Computed values

AlSnS2 (space group R-3m) was studied in r²SCAN, where its lattice constant a equals 3.474 Å, its cell parameter along the c axis equals 24.30 Å, its volumetric mass density equals 4.114 g/cm^3, its mean nearest-neighbour distance equals 2.481 Å and its min. internuclear distance equals 2.393 Å.
YGa4ScN6 (space group C2/m) was studied in r²SCAN, where its atomic volume equals 11 Å³/atom.
Within r²SCAN, a neutral Ni-on-Al antisite (Ni(Al)) in NiCu2Al4 (space group I4/mmm) (supercell of 28 atoms) is found to have a N(E) within ~0.4 eV of E_F of 0.311 states/eV per atom.
Within vdW-DF, the (110) surface of VRh (space group P4/mmm) (3.8 Å film) is found to have a N(E) within ~0.2 eV of E_F of 1.425 states/eV per atom.
Within r²SCAN, CsK5H4F2 (space group C2/m) is found to have an atomic volume of 22 Å³/atom.
Within r²SCAN, Os substituting for Fe in V4FeGe3 (space group C2/c) (1 in 4) (remark: doubtful: the cells may be in different spin or electronic states, so their differences needn't come from the stated change) is found to have an energy of substitution of 0.3 eV.
A (100)-oriented slab of SrRhZn (thickness t ≈ 9 Å (ordered-cell indices), Ru substitution at the outermost Rh sites) was studied in PBEsol, where its magnetic moment per atom equals 0.1 μB per atom.
Within r2SCAN+rVV10, a neutral As vacancy (V(As)) (site 2 of 6) in InAl7As8 (space group Pmm2) (supercell of 32 atoms) is found to have a maximum local spin moment of 0.088 μ_B.
Within r²SCAN, Sc4Cu3AuGa4 (space group Pm) is found to have an average distance between Cu and its 10 nearest neighbours of 2.777 Å and an average distance between Au and its 10 nearest neighbours of 2.827 Å.
Neutral interstitial Pt (Pt(i)) in Pt2BiSb (space group P-6m2) (32-atom supercell, elemental reference states) was studied in MS-PBEl (remark: doubtful: it includes the strain energy of another functional's geometry), where its defect formation enthalpy ΔH_f equals 1.0 eV.
Within HSE06, substitutional Pd on the Cu site (Pd(Cu)) in Ni2CuAl3 (space group P4/mmm) (1 out of 4) is found to have a N(E) within ~0.4 eV of E_F of 0.229 states/eV per atom.
Within r²SCAN, Ta5Rh (space group P4/mmm) is found to have a lattice constant a of 3.255 Å, a cell parameter along the c axis of 9.768 Å, a volumetric mass density of 16.17 g/cm^3, a mean nearest-neighbour distance of 2.810 Å and a min. internuclear distance of 2.785 Å.
The (110) facet of V4Co5 (space group I4/mmm) (10.7 Å slab) was studied in GAM (remark: doubtful: it includes the strain energy of another functional's geometry), where its surface energy per unit area equals 3.4 J m⁻².
Within HSE06, the (100) facet of ZrMoN (space group P4/nmm) (8.0 Å slab) (remark: doubtful: it includes the strain energy of another functional's geometry) is found to have a surface energy per unit area of 3.1 J m⁻².
Within PBEsol+SOC, LiUFe4P4 (space group Cmmm) is found to have a N(E) within ~0.4 eV of E_F of 0.846 states/eV per atom.
Within GLLB-SC, an ultrathin sheet of LiH2N (space group C2/c) (3-layer) is found to have an average electron effective mass of 0.64 mₑ.
Neutral interstitial Ge (Ge(i)) in Hf3Ti2Ge3 (space group P63/mcm) (32-atom supercell, elemental reference states) was studied in LDA (remark: doubtful: it includes the strain energy of another functional's geometry), where its defect formation enthalpy ΔH_f equals -0.4 eV.
Within PBEsol, the (100) facet of AlB2P2As (space group I-4m2) (3.4 Å slab) is found to have a conduction band minimum below the vacuum level of 4.0 eV.
Substitutional Sn on the Bi site (Sn(Bi)) in Mg4Ag5Bi (space group P4/mmm) (1 out of 4) was studied in vdW-DF-cx (remark: doubtful), where its N(E) within ~0.4 eV of E_F equals 0.270 states/eV per atom.
Within HSE06, the (010) facet of CdHg4SSe4 (space group Imm2) (8.6 Å slab) is found to have a VBM depth below vacuum of 5.9 eV.
A neutral Ca-on-Zn antisite (5-fold site) in Ca2Au4Zn3Sn (space group P-4m2) (30-atom cell, from the pure elements) was studied in HSE06 (remark: doubtful: it includes the strain energy of another functional's geometry), where its defect formation enthalpy ΔH_f equals 0.9 eV.
Within r²SCAN, substitutional As on the In site (As(In)) in PdIn (space group Pm-3m) (1 out of 16) (remark: doubtful) is found to have an energy of substitution of 0.9 eV.
Mn substituting for Cr in CrF5 (space group Pbcm) (1 in 4) was studied in HSE06, where its calculated occupied-unoccupied gap equals 1.782 eV, its total spin moment per cell equals 5 μ_B and its maximum local spin moment equals 2.145 μ_B.
Within HSE12s, a neutral Ba vacancy (V(Ba)) in Ba2Ti5O9 (space group P4/mmm) (supercell of 32 atoms) is found to have a N(E) within ~0.4 eV of E_F of 0.229 states/eV per atom.